According to evGW0@r2SCAN, the Ir_Rh defect in cubic RhAgCaH6 (F-43m) (1 in 4) has a theoretical largest energy gap near the Fermi level of 3.913 eV and a theoretical energy gap between occupied and unoccupied states of 3.913 eV.
According to SevenNet-0 (machine-learned potential), rhombohedral GaYO3 (R-3c) has an enthalpy of formation of -2.68 eV per atom.
According to PBEsol, orthorhombic AlGaIn3Sb5 (Imm2) has a V/N of 32.2 Å³/atom.
According to r²SCAN, the (10-10) facet of trigonal TaTi2C2N (P-3m1) (8.0 Å film) has a ⟨dNN⟩ of 2.039 Å, an extent of the slab's atomic coordinates along the surface normal of 6.878 Å and a shortest interatomic distance of 1.966 Å.
At the PBEsol level, trigonal PdIrBaO6 (P312) shows a magnetic moment per atom of 0.30 μ_B/atom.
At the PET-OMAD-S (machine-learned potential) level, monoclinic PtY2Si (P2_1/m) shows a B0 of 94 GPa.
According to HSE06, the (11-20) facet of hexagonal AgBa2LiP2 (P-6m2) (6.7 Å film) has an E_vac − E_CBM of 2.02 eV.
At the HSE06 level, the S_O defect in cubic TaKO3 (1 in 24) (remark: doubtful: it includes the strain energy of another functional's geometry) shows a ΔE_sub of 4.58 eV.
According to PBEsol, the (10-10) facet of rhombohedral ordered Sc0.5Ga0.5N (R-3m) (3.6 Å film) has a surface formation energy of 1.79 J/m^2.
At the HSE12s level, the (010) surface of BaLaCuS3 (P21/m) (8.1 Å film) shows an E_vac − E_CBM of 2.39 eV.
At the rMS-RPBEl level, the (110) surface of Sc2FeAg (P4/mmm) (8.8 Å film) (remark: doubtful: it includes the strain energy of another functional's geometry) shows a surface formation energy of 1.56 J/m^2.
According to r2SCAN+SOC, the Hf_Ba defect (14-fold site) in hexagonal SnGa5Ba5 (P-6m2) (1 in 15) (remark: doubtful: it includes the strain energy of another functional's geometry) has a ΔE_sub of 2.21 eV.